compound, system, method, remark, quadrupole coupling eQVzz/h of ³⁵Cl [MHz]
4H-silicon carbide, "chlorine-for-carbon substitution neighboring a magnesium-for-silicon substitution (ClC–MgSi), 4H polytype, charge 0, spin 1/2, on the hexagonal site of C and the quasi-cubic site of Si, about C1 symmetry, nucleus: Cl with 3 Si at 2.21 to 2.47 Å and 1 Mg at 2.32 Å, part of the defect, 2.47 Å from the atom with the most spin", r2SCAN on HSE06 geometries, "the sign means little, as η is near 1", 18.2